Compound & Functional & E_form [eV per atom] \\
\hline
mullite-type Bi2Ga4O9 & BEEF-vdW & -1.6 \\